First-principles data

Formula; Symmetry; System; Method; Remark; Defect formation energy [eV]
Al3 Co2 Pd1 Zr3; P31m, trigonal; neutral Pd-on-Zr antisite (Pd_Zr), pure-element reservoirs, 27-atom supercell; SevenNet-l3i5 (machine-learned potential); doubtful: it relaxed to a cell whose proportions differ from the given one's by over 8%; 0.36
S5 Sc1 Y4; I4/mmm, tetragonal; neutral vacancy on the S sublattice (V_S) (next to 6 Y), pure-element reservoirs, 50-atom supercell; r²SCAN+SOC; doubtful: it includes the strain energy of another functional's geometry; 4.44
Al2 Y1 Zn2; I4/mmm, tetragonal; neutral Ne in an interstitial position (Ne_i), pure-element reservoirs, 25-atom supercell; r²SCAN+D3(BJ); -; 4.33
S1 Se2 Sr3; Immm, orthorhombic; neutral Se-on-S antisite (Se_S), pure-element reservoirs, 30-atom supercell; DFT (PBEsol); -; 0.22
Cd1 Se3 Zn2; I-4m2, tetragonal; neutral vacancy on the Zn sublattice (V_Zn), pure-element reservoirs, 30-atom supercell; DFT (PBEsol); -; 3.27
Ti1 W7; Im-3m, cubic; neutral vacancy on the W sublattice (V_W) (next to 8 W), supercell of 32 atoms, under tungsten-rich conditions; r²SCAN-L; doubtful: it includes the strain energy of another functional's geometry; 4.28
S10 Sn2 Ti2 Zr1; P3m1, trigonal; neutral Li in an interstitial position (Li_i), pure-element reservoirs, 45-atom supercell; PET-MAD-S 1.6+D3(BJ) (machine-learned potential); -; -2.46
Pb1 Se6 Sn5; C2/m, monoclinic; neutral Ar in an interstitial position (Ar_i), pure-element reservoirs, 36-atom supercell; DFT (PBEsol); -; 3.00